Simulation summary

| crystal | case | theory | remark | isotropic static electronic polarizability [Å3] |
|---|---|---|---|---|
| gaseous ZrF4(py) | name: tetrafluoro(pyridine)zirconium | ωB97M-V without VV10//ωB97X-D3(BJ) | not checked against measurements | 14.7 |
| gaseous Ge(vinyl)2 | name: divinylgermanium | ωB97M-V without VV10//ωB97X-D3(BJ) | not checked against measurements | 13.3 |
| gaseous MoF4(NH2) | name: amidotetrafluoromolybdenum | ωB97M-V without VV10//ωB97X-D3(BJ) | not checked against measurements | 7.71 |
| gaseous Te(iPr) | name: isopropyltellurium | ωB97M-V without VV10//ωB97X-D3(BJ) | not checked against measurements; a structure keeps a stray imaginary mode | 11.9 |
| gaseous TaF4(NHtBu) | name: (tert-butylamido)tetrafluorotantalum | ωB97M-V without VV10//ωB97X-D3(BJ) | not checked against measurements | 14.6 |
| gaseous Ni(CO)2(PMe3) | name: dicarbonyl(trimethylphosphine)nickel | ωB97M-V without VV10//ωB97X-D3(BJ) | not checked against measurements | 18.6 |
| gaseous YO | name: yttrium monoxide | ωB97M-V without VV10//ωB97X-D3(BJ) | not checked against measurements | 19.8 |
| gaseous Si(SiMe3)Cl3 | name: trichloro(trimethylsilyl)silane | ωB97M-V without VV10//ωB97X-D3(BJ) | not checked against measurements | 19.5 |
| gaseous CF2I | name: difluoroiodomethyl radical | ωB97M-V without VV10//ωB97X-D3(BJ) | not checked against measurements | 7.56 |
| gaseous CrOCl | name: chlorooxochromium | ωB97M-V without VV10//ωB97X-D3(BJ) | not checked against measurements | 7.57 |
| gaseous Si(SH)2 | name: bis(sulfanyl)silicon | ωB97M-V without VV10//ωB97X-D3(BJ) | not checked against measurements | 11.3 |
| gaseous Y(SMe)3 | name: tris(methanethiolato)yttrium | ωB97M-V without VV10//ωB97X-D3(BJ) | not checked against measurements | 21.9 |